bare Ru(0001) versus chlorinated monoclinic HfO2(-111), with 2.3 terminal Cl and 6.9 bridging Cl per nm², initial uptake of tricarbonyl(2,3-dimethylbutadiene)ruthenium with no inhibitor, under 10 Pa of precursor by transition-state theory on rev-vdW-DF2//r²SCAN+rVV10 (no better than guessing on published processes) (remark: this method missed its lab check on sticking probabilities; first steps on ideal surfaces, not a film's selectivity; this approach missed its lab check on selectivity; uptake on Ru(0001) may be too high) -> log10 of the uptake rate on Ru(0001) over that on chlorinated HfO2 (150 °C) 19.1, log10 of the uptake rate on Ru(0001) over that on chlorinated HfO2 (250 °C) 16.2, log10 of the uptake rate on Ru(0001) over that on chlorinated HfO2 (350 °C) 14.3